Calculated properties

We ran LDA on a neutral S interstitial in La2S3 [C2/m] (30-atom cell, La-rich) (remark: doubtful: it includes the strain energy of another functional's geometry) and found that its ΔE_f is 3.40 eV.
We ran SevenNet-0 (machine-learned potential) on a neutral vacant F site (VF) in rhombohedral F3 Se1 Sr3 [R-3] (pure-element reservoirs, 28-atom supercell) and found that its ΔE_f is 6.56 eV.